{"compound": "MoSi", "space_group": "P-6m2", "method": "PBEsol", "lattice constant a [Å]": 3.098, "lattice constant c [Å]": 3.499, "density [g/cm³]": 7.083, "mean distance to the nearest neighbour [Å]": 2.502, "mean distance from Mo to its 6 nearest neighbours [Å]": 2.502}
{"compound": "monoclinic Ge₂BiSb₃Te₈", "space_group": "Pm, #6", "method": "rev-vdW-DF2", "lattice constant a [Å]": 7.457, "lattice constant b [Å]": 4.294, "lattice constant c [Å]": 14.04, "density [g/cm³]": 6.534, "mean distance to the nearest neighbour [Å]": 2.984, "β of the conventional cell [°]": 100.2}
{"compound": "orthorhombic GeSc₂Se₂Te₂", "space_group": "Imm2, #44", "method": "PBE", "lattice constant a [Å]": 5.689, "lattice constant b [Å]": 5.774, "lattice constant c [Å]": 11.32, "density [g/cm³]": 5.142, "mean distance to the nearest neighbour [Å]": 2.725, "shortest distance between two atoms [Å]": 2.651}
{"compound": "Pt5S2Se8", "space_group": "P1", "system": "Cr substituting for Pt (site 1 of 5), 1 in 10", "method": "rVV10", "lattice constant a [Å]": 3.768, "lattice constant b [Å]": 5.173, "lattice constant c [Å]": 16.44, "mean distance from the doped site to its 6 nearest neighbours [Å]": 2.530, "change in volume per atom [%]": -0.254}
{"compound": "monoclinic GeSi₂O₆", "space_group": "C2, #5", "method": "PBE", "lattice constant a [Å]": 8.801, "lattice constant b [Å]": 5.000, "lattice constant c [Å]": 5.586, "density [g/cm³]": 3.037, "mean distance to the nearest neighbour [Å]": 1.656, "mean distance from Ge to its 4 nearest neighbours [Å]": 1.768}
{"compound": "monoclinic Mg₂ScGa₃O₈", "space_group": "Cm, #8", "system": "Ge incorporated on the Ga sublattice (Ge_Ga) (site 3 of 3), 1 in every 6 substituted", "method": "PBE", "lattice constant a [Å]": 17.05, "lattice constant b [Å]": 3.307, "lattice constant c [Å]": 5.728, "mean distance from the doped site to its 5 nearest neighbours [Å]": 1.892, "change in volume per atom [%]": 1.145}
{"compound": "tetragonal Fe₃CoNi₂", "space_group": "P4/mmm, #123", "system": "Zn incorporated on the Ni sublattice (Zn_Ni), 12.5% Zn substitution", "method": "PBEsol", "lattice constant a [Å]": 2.466, "lattice constant c [Å]": 10.66, "mean distance from the doped site to its 12 nearest neighbours [Å]": 2.508, "change in volume per atom [%]": 0.305}
{"compound": "cubic HfSiO₄", "space_group": "F-43m, #216", "method": "PBEsol", "lattice constant a [Å]": 8.195}
{"compound": "Ga2InSb3", "space_group": "P3m1", "method": "PBEsol", "lattice constant a [Å]": 4.418, "lattice constant c [Å]": 10.82, "density [g/cm³]": 5.625, "mean distance to the nearest neighbour [Å]": 2.671, "shortest distance between two atoms [Å]": 2.643}
{"compound": "trigonal Si₂CGe", "space_group": "P3m1, #156", "method": "r2SCAN", "lattice constant a [Å]": 3.449, "lattice constant c [Å]": 5.899}
{"compound": "hexagonal AuCu", "space_group": "P-6m2, #187", "method": "PBE", "lattice constant a [Å]": 2.859, "lattice constant c [Å]": 4.334, "density [g/cm³]": 14.10, "mean distance to the nearest neighbour [Å]": 2.724, "shortest distance between two atoms [Å]": 2.724, "expt.": "AuCu (tetra-auricupride, P4/mmm): density 15.03 g/cm³"}
{"compound": "tetragonal Fe₄Ni", "space_group": "I4/m, #87", "method": "PBEsol", "lattice constant a [Å]": 6.258, "lattice constant c [Å]": 2.832, "density [g/cm³]": 8.446, "mean distance to the nearest neighbour [Å]": 2.427, "shortest distance between two atoms [Å]": 2.421}
{"compound": "tetragonal Ta₃Al₅", "space_group": "P4/mmm, #123", "system": "Si incorporated on the Al sublattice (Si_Al) (next to 8 Al and 4 Ta), 5% Si substitution", "method": "r2SCAN", "lattice constant a [Å]": 3.944, "lattice constant c [Å]": 8.270, "mean distance from the doped site to its 12 nearest neighbours [Å]": 2.801, "change in volume per atom [%]": -0.312}
{"compound": "orthorhombic La₃Sc", "space_group": "Imm2, #44", "method": "PBEsol", "lattice constant a [Å]": 3.587, "lattice constant b [Å]": 11.55, "lattice constant c [Å]": 6.107, "density [g/cm³]": 6.058, "mean distance to the nearest neighbour [Å]": 3.468, "shortest distance between two atoms [Å]": 3.451}
{"compound": "B3 AlAs", "method": "PBEsol", "lattice constant a [Å]": 5.685, "density [g/cm³]": 3.684, "mean distance to the nearest neighbour [Å]": 2.462, "mean distance from Al to its 4 nearest neighbours [Å]": 2.462, "expt.": "a = 5.661 Å (zincblende, 298 K), density 3.76 g/cm³ (zincblende)"}
{"compound": "monoclinic MgCdZnO₃", "space_group": "Cm, #8", "method": "PBE", "lattice constant a [Å]": 12.27, "lattice constant b [Å]": 3.392, "lattice constant c [Å]": 8.154}